{"compound": "ordered CdTe0.8S0.2(11-20) slab", "space_group": "#160", "method": "r2SCAN+rVV10", "surface energy [J/m2]": 0.35}